First-principles data

[the study of adsorption in HSE06 (starting from r2SCAN's structures)] tetragonal Mo5As4 (I4/m, tetragonal), (110) facet: H adsorption energy (HSE06) = -0.097 eV
[the study of adsorption in HSE06 (starting from r2SCAN's structures)] orthorhombic BaPtAs2 (Cmcm, orthorhombic), (010) facet (remark: at this coverage): H adsorption energy (HSE06) = 0.69 eV, difference in adsorption energies (H minus S) at the HSE06 level = 0.77 eV